MgZnGe4O10 (C2, No. 5) was studied in BLYP+D3(BJ) (remark: doubtful: it includes the strain energy of another functional's geometry), where its formation energy referenced to the C2/c phases of MgGe2O5 and ZnGe2O5 equals 0.156 meV/atom.